Calculated properties

PBEsol gives Ti<sub>3</sub>Fe<sub>2</sub>Ga in P4/mmm, no. 123 a calculated band gap of 0.00 eV. r2SCAN gives a neutral phosphorus-site vacancy (VP) (next to 6 Co and 3 Sc) in ScCoP in P31m, no. 157 (27-atom cell, chemical potentials of the pure elements) a formation energy of 2.71 eV. PBEsol gives HfAuN in R-3m an elastic constant C44 of 60.65 GPa, a Poisson's ratio (Hill average) of 0.355, a longitudinal speed of sound in a polycrystal of 3.990 km/s, a transverse speed of sound in a polycrystal of 1.890 km/s and an elastic Debye temperature of 251.6 K. PET-OMAD-S (machine-learned potential) gives Ca<sub>3</sub>Mg<sub>4</sub>Sc in P4/mmm, no. 123 (remark: without LO-TO splitting) a highest zone-center phonon of 222 cm-1.